Relaxed structures from a DFT study of Zr on Sc's site next to Zr on Sc's site in Sc2O3 (Ia-3)

They can include metastable forms and reference structures, such as a clean host or a free molecule. Learned potentials proposed many of the starting structures, and made any amorphous part.

A periodic cell (O96Sc62Zr2, charge -1, net moment 1 μB), relaxed in DD-r2SCAN (23.5% exact exchange):
160
Lattice="0 9.7988 9.7988 -9.7988 -9.7988 0 0 -9.7988 9.7988" pbc="T T T"
O -1.382 -1.151 1.044
O -3.874 -3.511 1.17
O -6.073 -5.978 1.517
Sc -2.556 -2.35 2.337
Sc -7.35 -7.351 2.446
Sc -4.567 -4.921 2.473
Sc -0.319 -0.001 2.47
O -8.623 -8.734 3.397
O -6.087 -3.847 3.399
O -3.745 -1.042 3.47
O -5.96 -8.285 3.737
O -3.829 -6.426 3.742
O -1.068 -1.483 3.726
O -8.278 -6.07 3.836
O -3.418 -3.732 3.832
O -1.495 1.187 3.853
Sc -9.791 -7.346 4.563
Sc -4.901 -2.446 4.559
Sc -7.345 -9.452 4.901
Sc -2.457 -5.228 4.89
Sc -7.348 -4.559 4.906
Sc -2.448 -0.341 4.901
Sc -4.894 -7.341 5.25
Sc -0.013 -2.442 5.231
O -8.289 -10.961 5.96
O -3.384 -8.631 5.962
O -6.413 -6.065 5.971
O -1.517 -3.73 5.964
O -3.389 1.173 5.97
O -8.726 -8.284 6.067
O -1.066 -6.405 6.061
O -5.96 -3.393 6.071
O -3.838 -1.514 6.088
O -1.066 3.376 6.072
O -8.642 -13.635 6.405
O -6.059 -8.725 6.406
O -3.737 -5.961 6.412
O -8.623 -3.835 6.419
O -1.163 -1.068 6.418
Sc -9.449 -9.807 7.342
Sc -4.543 -9.777 7.31
Sc -0.349 -4.901 7.348
Sc -7.343 -2.444 7.344
Sc -2.451 -2.446 7.347
Sc -4.549 0.003 7.348
Sc -2.457 2.448 7.348
Sc -0.332 4.888 7.342
Sc -7.337 -12.271 7.367
Sc -7.347 -7.351 7.353
Sc -2.43 -7.359 7.363
Sc -5.247 -4.898 7.353
O -8.65 -15.776 8.291
O -6.047 -10.856 8.257
O -1.168 -8.739 8.271
O -8.632 -5.971 8.284
O -3.738 -3.832 8.287
O -6.058 -1.064 8.287
O -1.164 1.06 8.285
O -3.205 -10.932 8.517
O -8.735 -11.311 8.635
O -5.973 -6.407 8.641
O -1.066 -3.387 8.634
O -8.723 -1.517 8.628
O -3.835 1.512 8.639
O -1.048 6.392 8.605
O -6.451 -13.547 8.728
O -8.292 -8.637 8.727
O -3.845 -8.257 8.655
O -1.519 -6.062 8.738
O -6.414 -3.736 8.739
O -3.385 -1.162 8.738
O -1.506 3.725 8.732
Sc -4.899 -2.446 9.447
Sc -0.031 -7.38 9.452
Sc 0 2.444 9.451
Zr -4.716 -11.986 9.586
Sc -7.354 -15.04 9.794
Sc -7.376 -10.148 9.797
Sc -7.357 -5.25 9.805
Sc -2.455 -4.543 9.798
Sc -7.346 -0.352 9.797
Sc -2.454 0.349 9.797
Sc -2.438 5.218 9.794
Zr -2.681 -9.57 9.956
Sc -9.775 -2.467 10.131
Sc -0.009 -2.454 10.149
Sc -4.903 2.447 10.15
Sc -4.933 -7.32 10.173
O -8.32 -13.55 10.874
O -6.439 -8.641 10.859
O -3.391 -6.023 10.87
O -8.279 -3.74 10.868
O -1.526 -1.165 10.858
O -6.413 1.158 10.864
O -3.381 3.702 10.86
O -8.754 -16.236 10.97
O -6.124 -11.416 10.958
O -1.121 -8.299 10.981
O -8.743 -6.408 10.961
O -3.838 -3.373 10.963
O -5.956 -1.515 10.961
O -1.068 1.512 10.959
O -8.674 -10.861 11.311
O -6.071 -5.956 11.318
O -1.174 -3.838 11.313
O -8.598 -1.063 11.319
O -3.738 1.057 11.312
O -1.177 5.969 11.273
O -3.765 -8.567 11.449
Sc -5.181 -9.901 12.101
Sc -9.453 -14.708 12.245
Sc -9.47 -4.89 12.244
Sc -7.347 -2.45 12.247
Sc -2.451 -2.448 12.245
Sc -5.25 0 12.245
Sc -0.359 0.004 12.245
Sc -2.452 2.447 12.247
Sc -7.401 -12.258 12.285
Sc -7.34 -7.367 12.268
Sc -2.426 -7.291 12.279
Sc -4.55 -4.886 12.254
O -8.644 -8.735 13.184
O -1.152 -5.936 13.217
O -6.067 -3.835 13.187
O -3.735 -1.062 13.168
O -1.171 3.837 13.182
O -8.757 -13.213 13.547
O -5.977 -8.259 13.546
O -8.737 -3.383 13.528
O -1.062 -1.514 13.521
O -6.417 -10.972 13.612
O -3.833 -6.377 13.556
O -8.297 -6.057 13.636
O -3.386 -3.726 13.637
O -6.412 -1.161 13.631
O -1.516 1.166 13.633
Sc -4.905 -2.447 14.338
Sc 0.001 2.453 14.352
Sc -7.322 -9.447 14.673
Sc -2.456 -5.248 14.71
Sc -7.355 -4.551 14.702
Sc -2.446 -0.351 14.683
Sc -9.778 -12.24 15.038
Sc -4.914 -7.345 15.044
O -1.471 -3.756 15.722
O -8.268 -10.964 15.757
O -6.416 -6.051 15.779
O -3.837 -1.512 15.814
O -8.731 -8.285 15.858
O -5.964 -3.382 15.86
O -6.061 -8.731 16.218
O -3.733 -5.944 16.239
O -1.145 -1.074 16.167
Sc -9.461 -9.795 17.147
Sc -2.42 -2.498 17.062
Sc -7.355 -7.348 17.15
Sc -5.256 -4.866 17.183
O -3.725 -3.773 18.1
O -5.967 -6.415 18.442
O -8.291 -8.642 18.536

A periodic cell (O96Sc62Zr2, charge +2), relaxed in r2SCAN:
160
Lattice="0 9.8338 9.8338 -9.8338 -9.8338 0 0 -9.8338 9.8338" pbc="T T T"
O -1.544 -1.164 1.053
O -3.86 -3.379 1.165
O -6.09 -5.983 1.521
Sc -7.37 -7.379 2.464
Sc -4.574 -4.939 2.478
Sc -2.447 -2.474 2.5
Sc -0.329 -0.003 2.492
O -8.665 -8.769 3.4
O -6.088 -3.848 3.397
O -3.747 -1.064 3.387
O -5.988 -8.315 3.749
O -3.855 -6.433 3.749
O -1.065 -1.519 3.74
O -8.318 -6.086 3.849
O -3.399 -3.747 3.844
O -1.515 1.173 3.847
Sc -9.829 -7.37 4.575
Sc -4.922 -2.458 4.569
Sc -7.376 -9.483 4.911
Sc -2.453 -5.267 4.911
Sc -7.375 -4.571 4.921
Sc -2.464 -0.345 4.927
Sc -4.926 -7.366 5.259
Sc -0.007 -2.464 5.268
O -8.316 -11.004 5.982
O -3.402 -8.66 5.983
O -6.435 -6.089 5.985
O -1.519 -3.75 5.98
O -3.398 1.172 5.984
O -8.766 -8.317 6.088
O -1.071 -6.44 6.087
O -5.983 -3.399 6.085
O -3.851 -1.515 6.081
O -1.067 3.403 6.087
O -8.667 -13.681 6.441
O -6.088 -8.773 6.436
O -3.747 -5.983 6.435
O -8.664 -3.849 6.432
O -1.17 -1.067 6.429
Sc -7.413 -12.285 7.341
Sc -4.578 -9.813 7.319
Sc -2.463 -7.34 7.342
Sc -9.493 -9.829 7.373
Sc -7.383 -7.37 7.373
Sc -5.269 -4.909 7.378
Sc -0.358 -4.909 7.377
Sc -7.368 -2.463 7.378
Sc -2.464 -2.457 7.377
Sc -4.568 -0.002 7.381
Sc -2.456 2.452 7.379
Sc -0.339 4.908 7.372
O -8.664 -15.811 8.318
O -6.072 -10.906 8.328
O -1.189 -8.784 8.338
O -8.661 -5.986 8.315
O -3.748 -3.852 8.316
O -6.089 -1.067 8.317
O -1.169 1.069 8.316
O -8.762 -11.35 8.662
O -3.847 -8.34 8.669
O -5.978 -6.443 8.665
O -1.068 -3.402 8.664
O -8.768 -1.521 8.664
O -3.851 1.522 8.664
O -1.07 6.435 8.661
O -6.417 -13.565 8.785
O -3.407 -11.016 8.791
O -8.315 -8.664 8.77
O -1.521 -6.098 8.763
O -6.436 -3.751 8.766
O -3.4 -1.17 8.766
O -1.514 3.749 8.77
Sc -9.805 -17.182 9.471
Zr -4.935 -12.311 9.477
Sc -4.917 -2.458 9.485
Sc -0.002 2.456 9.488
Sc -7.41 -10.164 9.84
Zr -2.445 -9.458 9.847
Sc -7.38 -5.266 9.833
Sc -2.461 -4.565 9.835
Sc -7.372 -0.352 9.836
Sc -2.461 0.349 9.835
Sc -2.426 5.247 9.841
Sc -7.386 -15.119 9.851
Sc -4.948 -7.347 10.191
Sc -9.81 -2.477 10.181
Sc -0.007 -2.46 10.184
Sc -4.915 2.455 10.184
O -8.307 -13.583 10.9
O -6.421 -8.675 10.911
O -3.398 -6.098 10.904
O -8.318 -3.75 10.899
O -1.515 -1.171 10.903
O -6.439 1.171 10.899
O -3.403 3.761 10.907
O -8.771 -16.273 11
O -5.975 -11.37 10.998
O -1.068 -8.324 10.997
O -8.765 -6.436 11.005
O -3.849 -3.402 11.006
O -5.99 -1.518 11.005
O -1.068 1.52 11.005
O -3.727 -8.78 11.333
O -8.658 -10.897 11.352
O -6.087 -5.984 11.352
O -1.166 -3.852 11.352
O -8.679 -1.074 11.351
O -3.75 1.071 11.353
O -1.174 5.989 11.353
Sc -9.483 -14.748 12.293
Sc -7.399 -12.302 12.314
Sc -5.283 -9.829 12.327
Sc -7.384 -7.372 12.296
Sc -2.454 -7.34 12.331
Sc -9.48 -4.922 12.298
Sc -4.566 -4.908 12.294
Sc -7.373 -2.458 12.296
Sc -2.457 -2.459 12.293
Sc -5.267 -0.002 12.29
Sc -0.355 0.002 12.293
Sc -2.457 2.454 12.29
O -8.664 -8.766 13.232
O -1.17 -5.981 13.233
O -6.087 -3.85 13.236
O -3.748 -1.068 13.24
O -1.17 3.851 13.233
O -8.769 -13.232 13.581
O -5.978 -8.316 13.583
O -3.846 -6.44 13.585
O -8.769 -3.4 13.584
O -1.066 -1.517 13.587
O -6.437 -10.999 13.676
O -8.314 -6.087 13.684
O -3.4 -3.75 13.689
O -6.437 -1.17 13.687
O -1.521 1.169 13.685
Sc -4.919 -2.46 14.398
Sc 0 2.456 14.395
Sc -7.378 -4.565 14.743
Sc -2.455 -0.351 14.738
Sc -7.379 -9.476 14.754
Sc -2.461 -5.267 14.754
Sc -9.823 -12.289 15.098
Sc -4.916 -7.383 15.106
O -8.314 -11 15.818
O -6.436 -6.088 15.815
O -1.516 -3.745 15.815
O -8.771 -8.315 15.922
O -5.988 -3.398 15.932
O -3.85 -1.519 15.935
O -6.088 -8.764 16.27
O -3.749 -5.978 16.273
O -1.169 -1.066 16.283
Sc -9.46 -9.847 17.198
Sc -7.374 -7.38 17.206
Sc -5.275 -4.949 17.179
Sc -2.421 -2.483 17.164
O -3.754 -3.844 18.16
O -5.989 -6.423 18.498
O -8.327 -8.662 18.597

A periodic cell (O96Sc62Zr2), relaxed in r2SCAN:
160
Lattice="0 9.8338 9.8338 -9.8338 -9.8338 0 0 -9.8338 9.8338" pbc="T T T"
O -1.447 -1.169 1.045
O -3.87 -3.467 1.168
O -6.095 -5.988 1.522
Sc -2.528 -2.392 2.41
Sc -7.376 -7.375 2.454
Sc -4.579 -4.937 2.48
Sc -0.323 0 2.486
O -8.657 -8.77 3.405
O -6.101 -3.861 3.409
O -3.745 -1.055 3.461
O -5.982 -8.313 3.747
O -1.068 -1.503 3.736
O -3.851 -6.439 3.753
O -3.414 -3.742 3.841
O -8.308 -6.094 3.851
O -1.502 1.187 3.865
Sc -9.826 -7.371 4.58
Sc -4.923 -2.456 4.576
Sc -7.373 -9.484 4.915
Sc -2.461 -5.256 4.913
Sc -7.374 -4.575 4.923
Sc -2.458 -0.341 4.926
Sc -4.917 -7.362 5.265
Sc -0.005 -2.455 5.261
O -8.308 -11.003 5.987
O -3.394 -8.658 5.98
O -6.436 -6.091 5.991
O -1.517 -3.746 5.982
O -3.4 1.178 5.988
O -8.759 -8.315 6.091
O -1.072 -6.439 6.091
O -5.98 -3.404 6.093
O -3.853 -1.518 6.104
O -1.067 3.391 6.095
O -8.663 -13.68 6.443
O -6.082 -8.766 6.428
O -3.748 -5.986 6.442
O -8.654 -3.851 6.441
O -1.165 -1.07 6.437
Sc -4.553 -9.813 7.3
Sc -7.371 -12.309 7.387
Sc -9.483 -9.838 7.371
Sc -7.373 -7.378 7.382
Sc -2.441 -7.379 7.382
Sc -5.268 -4.913 7.38
Sc -0.354 -4.917 7.378
Sc -7.371 -2.454 7.372
Sc -2.462 -2.454 7.375
Sc -4.567 0.003 7.376
Sc -2.465 2.456 7.375
Sc -0.332 4.905 7.369
O -8.676 -15.823 8.321
O -6.038 -10.88 8.332
O -1.193 -8.791 8.319
O -8.659 -5.991 8.314
O -3.75 -3.847 8.315
O -6.086 -1.064 8.316
O -1.171 1.062 8.314
O -3.275 -10.989 8.589
O -1.053 6.42 8.642
O -8.761 -11.355 8.664
O -3.874 -8.339 8.701
O -5.985 -6.434 8.67
O -1.068 -3.4 8.663
O -8.763 -1.522 8.66
O -3.853 1.522 8.667
O -6.435 -13.563 8.789
O -8.321 -8.668 8.764
O -1.527 -6.093 8.771
O -6.438 -3.748 8.771
O -3.399 -1.167 8.769
O -1.51 3.74 8.769
Sc -0.015 -7.393 9.481
Sc -4.92 -2.454 9.48
Sc 0 2.453 9.486
Zr -4.776 -12.119 9.558
Sc -7.381 -15.092 9.835
Sc -7.418 -10.187 9.843
Sc -7.384 -5.27 9.839
Sc -2.465 -4.556 9.833
Sc -7.375 -0.353 9.832
Sc -2.465 0.354 9.832
Sc -2.429 5.238 9.834
Zr -2.624 -9.551 9.97
Sc -4.952 -7.333 10.214
Sc -9.81 -2.479 10.174
Sc -0.013 -2.464 10.188
Sc -4.921 2.459 10.185
O -8.347 -13.596 10.908
O -6.433 -8.687 10.889
O -3.4 -6.051 10.907
O -8.311 -3.752 10.904
O -1.532 -1.169 10.896
O -6.439 1.168 10.897
O -3.397 3.734 10.901
O -8.784 -16.291 11.006
O -6.136 -11.463 10.987
O -1.108 -8.334 11.016
O -8.77 -6.437 11.003
O -3.856 -3.385 11.004
O -5.984 -1.519 11.002
O -1.073 1.522 11.001
O -1.178 5.986 11.332
O -8.703 -10.898 11.355
O -6.093 -5.979 11.36
O -1.179 -3.853 11.353
O -8.65 -1.069 11.356
O -3.752 1.068 11.354
O -3.761 -8.619 11.456
Sc -5.207 -9.946 12.155
Sc -9.486 -14.759 12.29
Sc -7.425 -12.302 12.327
Sc -7.362 -7.399 12.312
Sc -2.44 -7.315 12.331
Sc -9.492 -4.917 12.294
Sc -4.564 -4.901 12.299
Sc -7.376 -2.458 12.293
Sc -2.461 -2.456 12.287
Sc -5.271 0.002 12.286
Sc -0.365 0.005 12.288
Sc -2.46 2.458 12.29
O -8.67 -8.77 13.23
O -6.091 -3.85 13.235
O -3.749 -1.063 13.217
O -1.174 3.853 13.235
O -1.159 -5.959 13.261
O -8.788 -13.259 13.593
O -5.987 -8.297 13.587
O -3.846 -6.407 13.599
O -8.769 -3.398 13.582
O -1.065 -1.519 13.571
O -6.433 -11.014 13.663
O -8.319 -6.087 13.687
O -3.399 -3.739 13.688
O -6.438 -1.166 13.681
O -1.523 1.173 13.683
Sc -9.83 -7.377 14.401
Sc -4.923 -2.457 14.386
Sc -7.348 -9.482 14.726
Sc -2.45 -0.355 14.727
Sc -2.464 -5.266 14.763
Sc -7.379 -4.566 14.753
Sc -9.812 -12.286 15.093
Sc -4.93 -7.377 15.095
O -8.302 -11.004 15.811
O -6.438 -6.075 15.83
O -1.484 -3.762 15.785
O -8.766 -8.315 15.917
O -5.982 -3.391 15.926
O -3.848 -1.521 15.878
O -1.156 -1.075 16.237
O -6.086 -8.763 16.274
O -3.746 -5.964 16.293
Sc -2.419 -2.499 17.127
Sc -9.488 -9.833 17.205
Sc -7.38 -7.376 17.209
Sc -5.274 -4.903 17.228
O -3.737 -3.806 18.168
O -5.989 -6.428 18.504
O -8.327 -8.668 18.601

A periodic cell (O96Sc62Zr2, charge -1, net moment 1 μB), relaxed in r2SCAN:
160
Lattice="0 9.8338 9.8338 -9.8338 -9.8338 0 0 -9.8338 9.8338" pbc="T T T"
O -1.397 -1.16 1.045
O -3.886 -3.512 1.171
O -6.096 -5.995 1.523
Sc -2.561 -2.36 2.355
Sc -7.376 -7.376 2.455
Sc -4.581 -4.936 2.481
Sc -0.321 -0.002 2.481
O -8.652 -8.768 3.408
O -6.11 -3.862 3.411
O -3.755 -1.046 3.481
O -5.979 -8.314 3.749
O -1.067 -1.488 3.739
O -3.847 -6.449 3.752
O -3.429 -3.744 3.848
O -8.306 -6.094 3.852
O -1.5 1.194 3.868
Sc -9.826 -7.371 4.578
Sc -4.919 -2.455 4.575
Sc -7.371 -9.484 4.918
Sc -2.466 -5.247 4.907
Sc -7.374 -4.573 4.923
Sc -2.457 -0.342 4.919
Sc -4.911 -7.365 5.27
Sc -0.012 -2.451 5.251
O -8.318 -11.002 5.979
O -3.394 -8.658 5.981
O -6.437 -6.089 5.99
O -1.523 -3.741 5.983
O -3.401 1.179 5.989
O -8.76 -8.313 6.09
O -1.067 -6.427 6.085
O -5.979 -3.404 6.095
O -3.854 -1.52 6.112
O -1.068 3.387 6.096
O -8.67 -13.686 6.429
O -6.082 -8.758 6.43
O -3.749 -5.978 6.434
O -8.652 -3.851 6.443
O -1.168 -1.069 6.442
Sc -4.558 -9.809 7.334
Sc -7.365 -12.316 7.392
Sc -9.481 -9.842 7.369
Sc -7.374 -7.376 7.379
Sc -2.437 -7.384 7.388
Sc -5.267 -4.915 7.38
Sc -0.352 -4.918 7.374
Sc -7.37 -2.452 7.371
Sc -2.46 -2.454 7.374
Sc -4.565 0.003 7.375
Sc -2.466 2.456 7.374
Sc -0.335 4.906 7.368
O -8.678 -15.828 8.32
O -6.067 -10.894 8.285
O -1.173 -8.774 8.301
O -8.662 -5.991 8.313
O -3.75 -3.848 8.316
O -6.081 -1.066 8.316
O -1.17 1.06 8.314
O -3.22 -10.976 8.562
O -1.051 6.414 8.634
O -8.768 -11.353 8.664
O -3.861 -8.282 8.684
O -5.993 -6.432 8.671
O -1.067 -3.398 8.663
O -8.757 -1.522 8.658
O -3.851 1.518 8.668
O -6.466 -13.589 8.768
O -8.32 -8.668 8.76
O -1.524 -6.086 8.772
O -6.437 -3.748 8.773
O -3.397 -1.167 8.772
O -1.511 3.736 8.766
Sc -0.027 -7.403 9.483
Sc -4.917 -2.455 9.48
Sc 0 2.452 9.484
Zr -4.746 -12.049 9.599
Sc -7.38 -15.094 9.83
Sc -7.404 -10.186 9.833
Sc -7.384 -5.27 9.841
Sc -2.464 -4.558 9.833
Sc -7.373 -0.354 9.833
Sc -2.463 0.352 9.832
Sc -2.441 5.238 9.83
Zr -2.678 -9.586 9.988
Sc -4.953 -7.348 10.212
Sc -9.812 -2.476 10.169
Sc -0.009 -2.463 10.187
Sc -4.92 2.457 10.187
O -8.35 -13.597 10.91
O -6.465 -8.673 10.896
O -3.403 -6.047 10.906
O -8.307 -3.751 10.904
O -1.533 -1.171 10.895
O -6.436 1.165 10.9
O -3.393 3.716 10.897
O -8.786 -16.294 11.01
O -6.143 -11.468 10.992
O -1.119 -8.328 11.019
O -8.777 -6.431 11.002
O -3.855 -3.384 11.004
O -5.976 -1.521 11.002
O -1.07 1.518 11
O -1.181 5.985 11.315
O -8.704 -10.896 11.351
O -6.095 -5.976 11.36
O -1.18 -3.854 11.354
O -8.63 -1.065 11.36
O -3.75 1.06 11.354
O -3.777 -8.603 11.494
Sc -5.202 -9.944 12.138
Sc -9.485 -14.76 12.289
Sc -7.428 -12.3 12.33
Sc -7.365 -7.395 12.314
Sc -2.434 -7.316 12.323
Sc -9.502 -4.909 12.288
Sc -4.565 -4.904 12.298
Sc -7.374 -2.459 12.291
Sc -2.46 -2.457 12.289
Sc -5.271 0.001 12.289
Sc -0.363 0.004 12.289
Sc -2.461 2.457 12.291
O -8.674 -8.769 13.231
O -6.09 -3.851 13.234
O -3.747 -1.064 13.216
O -1.177 3.853 13.228
O -1.157 -5.954 13.266
O -8.791 -13.261 13.594
O -5.998 -8.285 13.596
O -3.849 -6.4 13.602
O -8.771 -3.394 13.575
O -1.064 -1.52 13.568
O -6.439 -11.012 13.662
O -8.327 -6.081 13.687
O -3.398 -3.738 13.688
O -6.436 -1.167 13.682
O -1.522 1.172 13.684
Sc -4.922 -2.456 14.389
Sc 0.001 2.462 14.402
Sc -7.347 -9.479 14.725
Sc -2.455 -0.353 14.735
Sc -2.465 -5.267 14.763
Sc -7.382 -4.566 14.754
Sc -9.813 -12.284 15.094
Sc -4.932 -7.373 15.098
O -8.297 -11.005 15.811
O -6.44 -6.075 15.832
O -1.476 -3.767 15.775
O -8.765 -8.314 15.916
O -5.983 -3.394 15.92
O -3.854 -1.516 15.875
O -1.152 -1.075 16.226
O -6.085 -8.764 16.278
O -3.745 -5.964 16.298
Sc -2.429 -2.507 17.124
Sc -9.492 -9.83 17.208
Sc -7.381 -7.375 17.211
Sc -5.276 -4.89 17.24
O -3.74 -3.793 18.164
O -5.986 -6.437 18.506
O -8.32 -8.67 18.604
